{"compound": "ZnTe:Ga (F-43m, N_Ga = 5.6×10²⁰ cm⁻³, 3.12% of Zn sites)", "system": "regular array of uncharged dopant atoms, r2SCAN+rVV10-optimized cell of the undoped host, spin-orbit effects omitted", "method": "LAK on r2SCAN geometries", "remark": "not checked against measurements", "magnetic moment per dopant [μB]": 0.99, "magnetic moment on Ga [μB]": 0.27, "magnetic moment on Ga's neighbors [μB]": 0.39}
{"compound": "reaction Al(C2H5)3* → Al(C2H5)2* + C2H5* on Al/Ni-terminated NiAl(110) precovered with 3.0 Me-amd per nm²", "system": "1.64 nm² cell, Me-amd: N,N'-dimethylacetamidinate", "method": "harmonic transition-state theory on optB88-vdW//rev-vdW-DF2", "remark": "the same calculation in rev-vdW-DF2 missed its lab check on clean surfaces' barriers; the barrier may be too high, as the path starts above the reactants' lowest state; may be too fast, as any rise to the separated fragments isn't counted", "log10 of the forward rate constant in s⁻¹ (200 °C)": -11.6, "log10 of the forward rate constant in s⁻¹ (300 °C)": -8.0, "log10 of the forward rate constant in s⁻¹ (400 °C)": -5.6, "log10 of the reaction probability per collision from the gas (300 °C, if the layer doesn't block it)": -18.9}
{"compound": "amorphous In-Ga-O with In:Ga = 3:1", "system": "O atom (bonded to 3 In; 3.32 Å from the defect) at an O vacancy holding two H (charge +2; as one H on metal and a hydroxyl; the missing O was bonded to 2 In and 2 Ga; nearest metals Ga at 1.8 Å, In at 2.4 Å, Ga at 2.4 Å, In at 2.4 Å and Ga at 3.4 Å)", "method": "LAK on r2SCAN geometries", "remark": "such values missed their lab check; a learned potential made the glass; the sign means little, as η is near 1", "quadrupole coupling C_Q of ¹⁷O [MHz]": 3.52}
{"compound": "amorphous In-Zn-O with In:Zn = 2:1", "system": "Zn atom (bonded to 5 O; 2.53 Å from the defect) at interstitial H (charge -1; as a hydroxyl; nearest metals Zn at 2.4 Å, Zn at 2.5 Å, In at 2.7 Å, In at 2.8 Å and In at 3.0 Å)", "method": "HSE06 on r2SCAN geometries", "remark": "such values missed their lab check; a learned potential made the glass; metals trap two of the electrons, and in HSE06 such forms are almost never as stable as charge +1; includes a lasting rearrangement of the glass", "quadrupole coupling C_Q of ⁶⁷Zn [MHz]": 22.8}